Simulation summary

r²SCAN predicts that K1 Sn2 (P6_3/mmc) has a G of 16.4 GPa, an E of 41.6 GPa, a Poisson's ratio of 0.27, a density ρ of 4.91 g/cm³, a bulk modulus (K) of 30.2 GPa and a universal elastic anisotropy index of 0.01.